First-principles data

crystal & space group & system & functional & remark & result \\
\hline
elementary step N2H4* + * → NH2NH* + H* on Ru(10-11) & - & - & optB88-vdW//rev-vdW-DF2 & the same calculation in rev-vdW-DF2 missed its lab check & ETS − EIS, with the adsorbed reactant as initial state 0.78 eV; Ea,app (from the gas-phase reactant) -1.01 eV \\
gas-phase ion-pair formation e⁻ + TeCl(OEt) → TeCl⁻ + OEt⁺ (rearranged) + e⁻ & - & - & ωB97M-V//ωB97X-D3(BJ) & not checked against measurements & thermochemical reaction threshold ΔE(0 K) 6.12 eV \\
tetragonal P4mm KNbO3(001) slab between two TiC(001) contacts held at the same potential & - & 16 cation planes thick, ending in NbO2 below and KO above, rock-salt TiC strained to fit the film, abrupt single-domain model, polarized away from the top interface, at the interface that the polarization points away from & r²SCAN+rVV10 & not checked against measurements; the electrode is strained by up to 8.1% & interfacial O–Ti contact density (O in the film, Ti in the electrode) 6.3 per nm²; minimum d(O–Ti) across the interface (film O, electrode Ti) 1.86 Å; average length of interfacial contacts between O atoms of the film and Ti atoms of the electrode 1.86 Å; interfacial K–Ti contact density (K in the film, Ti in the electrode) 31.7 per nm²; minimum d(K–Ti) across the interface (film K, electrode Ti) 3.13 Å; average length of interfacial contacts between K atoms of the film and Ti atoms of the electrode 3.40 Å \\
gaseous RhCl(PF3) & - & name: chloro(trifluorophosphine)rhodium & B2GP-PLYP-D3(BJ)//ωB97X-D3(BJ) & not checked against measurements & VDE of the anion 3.65 eV \\
H at the Σ5 (310)[001] symmetric tilt grain boundary in fcc Ir & - & number of solute atoms per unit GB area = 1.07 nm⁻² & DFT (r2SCAN) & this method missed its lab check & strongest-binding-site segregation energy, relative to the most stable site in bulk Ir (negative if bound) -0.82 eV \\
aqueous half-reaction [MnF4(H2O)2]⁻ + e⁻ ⇌ [MnF4(H2O)2]²⁻ & - & - & r²SCAN-D4/SMD//B3LYP-D4 with 12 explicit outer waters & the method's mean absolute error on like measurements is 0.30 V & standard reduction potential E° versus the standard hydrogen electrode -0.04 V \\
Au adatom on a free-standing 1H-NbS2 monolayer containing a single top-layer S vacancy & - & - & rev-vdW-DF2 & the same calculation in r2SCAN+rVV10 missed its lab check & E_ads at the most favorable site, referenced to the isolated atom, positive for binding 3.52 eV; saddle-point energy for permeation relative to the free atom -0.30 eV; formation energy at the most stable site, referenced to bulk Au -0.15 eV; energy change on moving one Au atom from the bulk to the transition state for crossing the sheet 3.07 eV; energy change from an adatom on the pristine sheet to the most stable site -1.51 eV; transition-state energy for passing through the sheet, relative to an adatom on the pristine sheet 1.71 eV \\
bare Cu(111) & - & reaction HfCp(NMe2)3 → Hf(C5H5)(NMe2)2* + NMe2* (HfCp(NMe2)3 = (cyclopentadienyl)tris(dimethylamido)hafnium) at a full inhibitor layer of ethanethiol (bound by EtSH → C2H5S* + ½ H2; 6.1 per nm²), less one molecule per cell,, 1.48 nm² cell, gas at 10 Pa & transition-state theory on r²SCAN+rVV10 & not checked against measurements; a surface atom is drawn up, over an unknown barrier; from a constrained structure, not a true saddle; the final products' energy is unknown; with estimated vibrations & log10 of the net rate per site in s⁻¹ at 150 °C, ignoring competing reactions -31.0; log10 of the net rate per site in s⁻¹ at 250 °C, ignoring competing reactions -26.1; log10 of the net rate per site in s⁻¹ at 350 °C, ignoring competing reactions -22.8 \\
SiCl2I2* → SiCl2I* + I* on the Si-terminated Mo3Si(110) surface & - & - & harmonic transition-state theory on optB88-vdW//rev-vdW-DF2 & the same calculation in rev-vdW-DF2 missed its lab check on barriers; the barrier may be too low, as DFT didn't follow the whole path; the saddle is mainly another motion than the bond's breaking & log10 of the forward rate constant in s⁻¹ at 200 °C 9.5; log10 of the forward rate constant in s⁻¹ at 300 °C 10.0; log10 of the forward rate constant in s⁻¹ at 400 °C 10.4; log10 of the reverse rate constant in s⁻¹ at 300 °C, per site at unit coverages 5.8; log10 γ at 300 °C, γ = reaction probability per gas-surface collision 0.0 \\
hafnium gallium antimonide (Hf2GaSb3) & P-4m2 & DFT-r2SCAN optimised crystal structure & DFT (r2SCAN) & - & mean Fermi velocity vF 7.20 ×10⁵ m/s \\
amorphous InGaZnO4 quenched at 3 K/ps & - & O atom (neighbours Zn at 1.98 Å (which has 4 O), In at 2.13 Å (6 O), Ga at 2.18 Å (5 O), In at 2.20 Å (6 O)), quenched structure 1, no defects & r²SCAN ΔSCF & not checked against measurements; a learned potential made the glass & O 1s core-level binding energy shift relative to the O average in the defect-free film -0.33 eV \\
gaseous TiCl2(NH3) & - & name: amminedichlorotitanium & B2GP-PLYP-D3(BJ)//ωB97X-D3(BJ) & not checked against measurements & first vertical ionization energy 7.09 eV; adiabatic ionization energy (AIE) 6.77 eV; EA_v 0.31 eV \\
the gas-phase dissociation CF3CO → CF2CO + F & - & parent molecule: trifluoroacetyl radical & ωB97M-V//ωB97X-D3(BJ) & not checked against measurements & dissociation energy at 0 K 3.83 eV \\
O interstitial near the interfaces of HfO2 on SiO2 on Si(001) & - & depth 0.6 Å in Si at interface 1 (top (001) Si face against SiO2), bonded to 2 Si in charge state 0 and to 2 Si in charge state -2 & hybrid DFT (HSE06) & one site in one model; this method missed its lab check & 29Si isotropic hyperfine interaction at the main spin-bearing atom, charge state -1 -168.4 MHz \\
amorphous oxide with a metal composition of In:Ga:Zn = 1:3:6 & - & Zn atom (bonded to 4 O; 3.60 Å from the defect) at an O vacancy (charge 0; the missing O was bonded to 2 Ga and 2 Zn; nearest metals Ga at 1.4 Å, Ga at 1.6 Å, Zn at 2.1 Å, Zn at 2.5 Å and Zn at 3.3 Å) & DFT (r2SCAN) & not checked against measurements; a learned potential made the glass; with the core hole its sign may differ & initial-state Zn 1s core-level shift (CLS) from the mean Zn binding energy in the defect-free film -0.38 eV; Zn 1s binding energy shift without final-state effects, relative to the same atom in the absence of the defect -0.11 eV \\
γ-InSe & - & Sn(Se), 3a site, CN = 3 (In), d_avg = 2.65 Å & hybrid DFT (HSE06) & - & charge-state transition level (-/0) referenced to the VBM 0.75 eV; charge-state transition level (-/0) under the CBM 0.41 eV \\
W native oxide, modeled as a-WO3 with 4.1 OH/nm² & - & reaction [C4H12NSi]H* + Hf(NMe2)4 → [C4H12NSi]Hf(NMe2)3* + HNMe2 (Hf(NMe2)4 = tetrakis(dimethylamido)hafnium) at a full inhibitor layer of bis(dimethylamino)dimethylsilane (bound by SiMe2(NMe2)2 + 2 H* → SiC4H13N* + C2H7N; 2.0 per nm²), less one molecule per cell,, slab cell with a surface area of 1.46 nm² & optB88-vdW//r²SCAN+rVV10 & not checked against measurements; one patch of a glass that a learned potential made & apparent barrier (transition state vs. separated reactants) -0.33 eV; activation energy Ea referenced to the adsorbed state 0.88 eV; reaction energy to the adsorbed products, relative to the separated reactants -1.07 eV; E(separated products) − E(separated reactants) -0.30 eV \\
amorphous Ga-Zn oxide (Ga:Zn = 1:1) & - & O atom (neighbours Zn at 1.89 Å (which has 3 O), Ga at 1.92 Å (4 O), Zn at 2.07 Å (4 O); 2.4 Å from the defect) at an O vacancy (charge +1; the missing O was bonded to 1 Ga and 2 Zn; nearest metals Zn at 1.7 Å, Ga at 1.9 Å, Zn at 2.1 Å, Ga at 3.1 Å and Ga at 3.4 Å) & HSE06 on r²SCAN geometries & not checked against measurements; a learned potential made the glass; this form is never the stable one in HSE06 & A_iso(¹⁷O) -38.1 MHz; principal ¹⁷O hyperfine coupling constant of smallest magnitude -30.8 MHz; ¹⁷O hyperfine coupling Ayy (intermediate-magnitude principal value) -31.0 MHz; ¹⁷O hyperfine tensor eigenvalue of greatest magnitude -52.6 MHz \\
β-N4Si3 & P63/m & Au(Si), charge 0, spin 1/2, about C1 symmetry, nucleus: Au with 4 N at 1.95 to 2.14 Å, part of the defect, 2.14 Å from the atom with the most spin & hybrid DFT (HSE06) & the ground state is unsure & Voronoi atomic spin population ρ 0.280 electrons; local s-channel spin population (PAW-sphere projection) -0.012 electrons; local p-channel spin population (PAW-sphere projection) 0.031 electrons; d-projected spin magnetization within the atom's PAW sphere 0.247 electrons \\
a 4-atom Rh cluster on α-cristobalite SiO2(101) with 2.4 OSiMe3 and 2.4 OH per nm² & - & unreacted with the surface & HSE06+D3(BJ)//r²SCAN+rVV10 & the same calculation in r2SCAN+rVV10 missed its lab check; may include a change of the surface itself; an atom lies within the surface; rests on an intact structure that is metastable against reacting with the surface; the flat form isn't level & energy of the heaped or upright form less the flat-lying form -0.91 eV \\
gas-phase reaction MoOF3 → MoOF2 + F & - & - & a collision-limit estimate on r²SCAN-D4//PBE0-D3(BJ) & not checked against measurements & upper-limit estimate of log10(k∞ / s⁻¹) at T = 200 °C -35.4; upper-limit estimate of log10(k∞ / s⁻¹) at T = 300 °C -26.3; upper-limit estimate of log10(k∞ / s⁻¹) at T = 400 °C -19.9 \\
gas-phase dissociative electron attachment e⁻ + SnCp2 → SnCp⁻ (rearranged) + Cp & - & - & B2GP-PLYP-D3(BJ)//ωB97X-D3(BJ) & not checked against measurements & thermochemical reaction threshold ΔE(0 K) 2.11 eV \\
the gas-phase dissociative ionization e⁻ + Sn(SiCl3)Cl3 → Sn(SiCl3)Cl2 + Cl⁺ + 2 e⁻ & - & - & r²SCAN-D4//ωB97X-D3(BJ) & not checked against measurements & thermochemical reaction threshold ΔE(0 K) 16.58 eV \\
gaseous SiCl4 & - & name: silicon tetrachloride & binary-encounter-Bethe (BEB) theory on Hartree-Fock orbitals with an ωB97M-V threshold & - & peak total electron-impact ionisation cross-section 14.3 Å² \\
the gas-phase dissociation AsN⁺ → As + N⁺ & - & parent molecule: arsenic mononitride & ωB97M-V//ωB97X-D3(BJ) & not checked against measurements & E_diss at 0 K 8.04 eV \\
gaseous PhPO3H2 & - & name: phenylphosphonic acid & B2GP-PLYP-D3(BJ)//ωB97X-D3(BJ) & not checked against measurements; the ion is at best metastable & EA_ad -0.17 eV; VDE of the anion 0.22 eV \\
Mo(110), with half a layer of O in threefold hollows (2×1) & - & Al atom (in AlCl2; bonded to 2 Cl, and to 2 O of the surface) of reacted AlCl3 (split into AlCl2 (on O) and Cl (on Mo)), coverage 0.89 per nm² & RPBE ΔSCF on r²SCAN+rVV10 geometries & its lab check passed, but had no case like this; its calibration, in a metal, may not carry over; other products may be lower & Fermi-referenced Al 2p3/2 XPS binding energy calibrated to a single measured peak 74.62 eV \\
zinc-blende AlP & F-43m & O(P), net charge -1, off-centre O in the optimised geometry & DFT (r2SCAN) & - & O–Al distance for the 2 nearest Al atoms among the neighbors of O and of its initial site 1.83 Å; spring constant for stretching between oxygen and each of the 2 closest aluminum atoms adjacent to it or to its initial position 8.7 eV/Å²; O–Al distance for the 3rd nearest Al atom among the neighbors of O and of its initial site 1.98 Å; longitudinal spring constant between oxygen and its 3rd nearest aluminum atom among the neighbors of its relaxed and initial positions 1.7 eV/Å²; 4th shortest O···Al contact distance among Al atoms adjacent to O or to its initial position 3.06 Å; radial force constant for the 4th shortest O–Al contact (counting Al atoms neighbouring O or its unrelaxed site) 0.6 eV/Å² \\
intermetallic Pt2Al3 & P-3m1 & random distribution of platinum vacancies, concentration 15% on the platinum sublattice, 6.0 per 100 sites overall, frozen ions, orientationally averaged & LDA + Kubo-Greenwood on PBEsol geometries & not checked against measurements; over 15% unsure, as the sampled cells differ; spin-orbit coupling, which is left out, would probably raise it & residual resistivity ρ0 57.6 micro-ohm cm; ρ_res/c (c = defect concentration) 9.6 μΩ cm per % of sites \\
single Hf atom on freestanding pristine monolayer GaSe & - & - & HSE06+rVV10 on r²SCAN+rVV10 geometries & the same calculation in r2SCAN+rVV10 missed its lab check; the highest hop lies on one face, not in the crossing & saddle-point energy for permeation relative to the free atom -0.89 eV \\
bare AlN(10-10) following chlorine adsorption, 2.2 × 10¹⁴ cm⁻² Cl added & - & A = 0.93 nm² per surface cell & r²SCAN+rVV10 & from a provisional projection & mean ICOHP of the intact Al–N back bonds before modification, for surface Al bonded to 1 Cl of the added atoms -6.41 eV; final-state average ICOHP of the unbroken back bonds to N of surface Al atoms having 1 added Cl neighbours -5.72 eV \\
dissociative electron attachment to gas-phase Pt(C2H4)(CO)2 producing Pt(CO)2⁻ and C2H4 & - & - & B2GP-PLYP-D3(BJ)//ωB97X-D3(BJ) & not checked against measurements & thermochemical reaction threshold ΔE(0 K) 0.27 eV \\